First-principles data

* CsTl₂SbF₆ in R3, no. 146: r2SCAN+rVV10 crystal density 6.30 g/cc, ΔE vs. competing phases 62 meV/atom, cohesive energy per atom 3.74 eV per atom
* K2MnPdBr6 in P21/c: r2SCAN+U+rVV10 crystal density 4.25 g/cc, ΔE vs. competing phases 34 meV/atom